| Formula | Case | Method | Remark | Result |
|---|---|---|---|---|
| hydroxylated α-Al2O3(0001) with 15.3 bridging OH per nm² | reaction O-AlMeCl* + H2O2 → O-AlCl(OMe)* + H2O (oxidant's insertion; following O-H* + AlMe2Cl → O-AlMeCl* + CH4; the grafted Al is bonded to one O and two OH of the surface), cell area 1.37 nm² | r2SCAN+rVV10 | a structure isn't fully relaxed | zero-point correction to the activation barrier (from the adsorbed state) -0.04 eV; zero-point correction to the transition-state energy (relative to the separated reactants) 0.04 eV |
| α-cristobalite SiO2(101) with 4.9 single silanols per nm² | reaction O-Ge(OEt)3* + Sb(SiMe3)3 → O-Ge(OEt)2(Sb(SiMe3)2)* + SiMe3(OEt) (ligand swap with a co-reactant; following O-H* + Ge(OEt)4 → O-Ge(OEt)3* + EtOH; the grafted Ge is bonded to one O of the surface), 1.63 nm² cell | r2SCAN+rVV10 | - | zero-point correction to the activation barrier (from the adsorbed state) -0.03 eV; zero-point correction to the transition-state energy (relative to the separated reactants) -0.04 eV; zero-point correction to the adsorption energy before reaction 0.00 eV; zero-point correction to the reaction energy (from the separated reactants to the separated products) 0.01 eV |
| otherwise adsorbate-free Ge(001)-(2×1) | reaction SnH3* → SnH2* + H* (decomposition of an adsorbed fragment; the group's H moves to a surface Ge atom that is bonded to its site, and its Sn atom bonds to a surface Ge atom that is bonded to its site) at neighbouring atoms of two dimers in one row (Ge-SnH3 and Ge-H), 2.56 nm² supercell | r2SCAN+rVV10 | - | zero-point correction to the activation barrier -0.02 eV |
| (0001) surface of GaN with an Cl : top-Ga ratio of 3 : 4 | etch step *GaCl2 + *N + HF(g) + HF(g) → *GaCl2-F + *N-H + HF(g), where F is shared with Ga and Ga (HF splitting its H-F bond over GaCl2 and N, with a second HF as the proton's relay), 1.05 nm² supercell | r2SCAN+rVV10 | other bonds change too; the polar slab has an unscreened field; the saddle covers only a later part of the step | zero-point correction to the activation barrier (from the adsorbed state) -0.04 eV; zero-point correction to the transition-state energy (relative to the separated reactants) 0.04 eV |
| GaSb (110) surface, otherwise clean | reaction C2H5* + H* → C2H6(g) (recombinative desorption) at two top atoms that face each other across a trough (Ga-C2H5 and Sb-H), 1.58 nm² supercell | r2SCAN+rVV10 | - | zero-point correction to the activation barrier -0.06 eV; zero-point correction to the reaction energy (to the separated products) 0.10 eV |
| hydroxylated wurtzite ZnO(0001) (5.6 bridging OH nm⁻²) | reaction O-H* + Ta(NMe2)5 → O-Ta(NMe2)4* + HNMe2 (first ligand exchange), 1.08 nm² supercell | r2SCAN+rVV10 | the polar slab has an unscreened field | zero-point correction to the activation barrier (from the adsorbed state) -0.10 eV; zero-point correction to the transition-state energy (relative to the separated reactants) -0.06 eV; zero-point correction to the adsorption energy before reaction 0.04 eV; zero-point correction to the reaction energy (from the separated reactants to the separated products) 0.09 eV |
| InAs (110) surface, otherwise clean | reaction AsH2* → AsH* + H* (decomposition of an adsorbed fragment; the group's H moves to a surface As atom that is three or more bonds from its site) at two bonded surface atoms (In-AsH2 and As-H), 1.57 nm² supercell | r2SCAN+rVV10 | the surface rearranged as it relaxed | zero-point correction to the activation barrier -0.06 eV |
| bare Cu(100) | reaction N2H4 → NHNH2* + H* (dissociative adsorption), 1.01 nm² cell | r2SCAN+rVV10 | - | zero-point correction to the activation barrier (from the adsorbed state) -0.23 eV; zero-point correction to the transition-state energy (relative to the separated reactants) -0.15 eV; zero-point correction to the adsorption energy before reaction 0.08 eV; zero-point correction to the reaction energy (from the separated reactants to the product) -0.14 eV |
| bare AlN(0001) with a (2×2) Al adatom reconstruction | reaction Si2H6(g) → SiH3* + SiH3* (dissociative adsorption; SiH3 goes to the Al adatom and SiH3 to the Al rest atom) at an adatom and the nearest rest atom (bare Al and bare Al), cell area 1.00 nm² | r2SCAN+rVV10 | the saddle may be that of another motion | zero-point correction to the activation barrier (from the adsorbed state) -0.01 eV; zero-point correction to the transition-state energy (relative to the separated reactants) 0.01 eV |
| chlorine-passivated germanium (001) surface with 2×1 periodicity | reaction AsH3(g) + Cl* → AsH2* + HCl(g) (exchange with a surface group; the two bonds swap partners) at a surface Sn atom next to Ge, 2.56 nm² supercell | r2SCAN+rVV10 | - | zero-point correction to the activation barrier (from the adsorbed state) -0.06 eV; zero-point correction to the transition-state energy (relative to the separated reactants) 0.00 eV; zero-point correction to the adsorption energy before reaction 0.05 eV; zero-point correction to the reaction energy (from the separated reactants to the separated products) -0.01 eV |
| otherwise H-passivated C(110) diamond surface | reaction C2H4(g) → C2H4* (addition to dangling bonds; one C atom bonds to the bare site) at a bare C atom, C-H at a neighbouring site, 1.07 nm² periodic surface cell | r2SCAN+rVV10 | - | zero-point correction to the activation barrier (from the adsorbed state) 0.00 eV; zero-point correction to the transition-state energy (relative to the separated reactants) 0.04 eV; zero-point correction to the adsorption energy before reaction 0.04 eV; zero-point correction to the reaction energy (from the separated reactants to the product) 0.09 eV |
| fluorinated bixbyite In2O3(111) with 3.4 F/nm² | ligand transfer F* + SiHCl(CH3)2 → H* + SiFCl(CH3)2, which hands H to a top In atom (originally bonded to 3 O and 3 F), 1.78 nm² supercell | r2SCAN+rVV10 | the reagent may bind far more strongly at the surface's O | zero-point correction to the activation barrier (from the adsorbed state) -0.03 eV; zero-point correction to the adsorption energy before reaction 0.03 eV |